{"compound": "ZnSe(0 1 0)", "space_group": "Pmmn", "system": "12.3 Å film", "lab value": "ZnSe (F-43m): ionisation energy 6.82 eV (vacuum-cleaved surface)", "method": "HSE12s", "ionization potential (IP) [eV]": 6.32}
{"compound": "HgZnS2(0 1 0)", "space_group": "Cm", "system": "7.9 Å film", "method": "HISS", "ionization potential (IP) [eV]": 6.77}
{"compound": "AgP2BiSe6", "space_group": "R-3", "system": "ultrathin sheet, 2 layers", "method": "DFT-LDA", "ionization potential (IP) [eV]": 5.68}
{"compound": "ZrS2", "system": "(001) thin film, about 13 Å thick, with O for the outermost S", "method": "GGA-PBEsol", "ionization potential (IP) [eV]": 5.28}
{"compound": "CaCl2", "space_group": "P42/mnm", "system": "(101) surface, 13.9 Å film", "method": "GGA-PBEsol", "ionization potential (IP) [eV]": 7.25}
{"compound": "TlHBr2", "system": "(100) thin film, about 7 Å thick (on the ordered crystal's own axes), with Cl for the outermost Br", "method": "r²SCAN", "ionization potential (IP) [eV]": 6.40}
{"compound": "HfZrSe3Te", "space_group": "C2/m", "system": "ultrathin sheet, 3 layers", "method": "rVV10", "remark": "doubtful: the cells may differ in a second way, such as a distortion that only some of them made, so their differences needn't come from the stated change", "ionization potential (IP) [eV]": 5.33}
{"compound": "Pb6S5Te", "space_group": "P2/m", "system": "(110) surface, 7.3 Å film", "method": "r²SCAN", "ionization potential (IP) [eV]": 5.29}
{"compound": "Al5P4Sb(1 0 0)", "space_group": "I-4", "system": "17.7 Å film", "method": "GGA-PBEsol", "ionization potential (IP) [eV]": 5.10}
{"compound": "Sn3SeTe2(11-20)", "space_group": "P-3m1", "system": "4.4 Å film", "method": "GGA-PBEsol", "ionization potential (IP) [eV]": 4.70}
{"compound": "Sr3SeTe2(0 0 1)", "space_group": "Immm", "system": "13.8 Å film", "method": "optB88-vdW", "ionization potential (IP) [eV]": 4.16}
{"compound": "SiGe(0 0 1)", "space_group": "Fmmm", "system": "14.6 Å film, hydrogen-capped", "method": "HSE", "ionization potential (IP) [eV]": 4.60}
{"compound": "laurionite-type SrHOI(0 1 0)", "system": "8.4 Å film", "method": "GGA-PBEsol", "ionization potential (IP) [eV]": 5.27}
{"compound": "KLaS2(11-20)", "space_group": "R-3m", "system": "6.4 Å film", "method": "DFT-LDA", "ionization potential (IP) [eV]": 4.26}
{"compound": "perovskite YScO3(0 0 1)", "system": "5.4 Å film", "method": "r²SCAN+D3(BJ)", "ionization potential (IP) [eV]": 6.04}
{"compound": "Mg2TaN3(1 1 0)", "space_group": "C2/c", "system": "9.9 Å film", "method": "HSEsol", "ionization potential (IP) [eV]": 4.99}
{"compound": "Mg2ZnS2Se(1 0 0)", "space_group": "Cmc2_1", "system": "11.9 Å film", "method": "TM", "ionization potential (IP) [eV]": 5.99}
{"compound": "Ge6SnTe8", "space_group": "R-3", "system": "ultrathin sheet, 2 layers", "method": "DFT-LDA", "ionization potential (IP) [eV]": 5.24}
{"compound": "Mg2CdZnS4(0 1 0)", "space_group": "Cm", "system": "9.9 Å film", "method": "DFT-LDA", "ionization potential (IP) [eV]": 6.48}
{"compound": "GaGeSe", "space_group": "R-3m", "system": "ultrathin sheet, 2 layers", "method": "PBEsol+D3(BJ)", "ionization potential (IP) [eV]": 4.94}
{"compound": "MgZnTe2", "space_group": "Pnma", "system": "(001) surface, 11.5 Å film", "method": "GGA-PBEsol", "ionization potential (IP) [eV]": 4.86}
{"compound": "ScSeS(0 0 1)", "space_group": "C2/m", "system": "20.2 Å film", "method": "HSE", "ionization potential (IP) [eV]": 5.55}
{"compound": "Cd4ZnS5", "system": "(010) thin film, about 10 Å thick ({110} on the underlying cubic axes), with Te for the outermost S", "method": "TASK", "ionization potential (IP) [eV]": 4.92}
{"compound": "GdO2", "space_group": "C2/m", "system": "(010) surface, 5.8 Å film", "method": "HISS", "ionization potential (IP) [eV]": 5.31}
{"compound": "RbMgBi(1 0 0)", "space_group": "P4/nmm", "system": "4.9 Å film", "method": "HSE", "ionization potential (IP) [eV]": 3.08}
{"compound": "InGa2AsSb2(1 0 0)", "space_group": "Imm2", "system": "8.6 Å film", "method": "PBEsol+D3(BJ)", "ionization potential (IP) [eV]": 4.77}
{"compound": "NaRuBi2O6(0 0 1)", "space_group": "P2_1/c", "system": "4.0 Å film", "method": "HISS", "remark": "not the ground state; doubtful: this k-mesh is coarse for a metal", "ionization potential (IP) [eV]": 5.93}
{"compound": "Sr2NF", "system": "(001) thin film, about 13 Å thick", "method": "SG4", "ionization potential (IP) [eV]": 2.35}
{"compound": "BaPdSbO6(11-20)", "space_group": "P312", "system": "10.5 Å film", "method": "mBEEF", "ionization potential (IP) [eV]": 7.17}
{"compound": "ZrTiGe2O8(0 1 0)", "space_group": "Cmm2", "system": "9.8 Å film", "method": "r²SCAN", "ionization potential (IP) [eV]": 7.36}
{"compound": "WSSe", "space_group": "Pnnm", "system": "ultrathin sheet, 2 layers", "method": "r²SCAN+D3(BJ)", "ionization potential (IP) [eV]": 5.26}
{"compound": "Sn5S8Se2", "space_group": "C2/m", "system": "sheet, 1 layer", "method": "HSE12+SOC", "ionization potential (IP) [eV]": 6.93}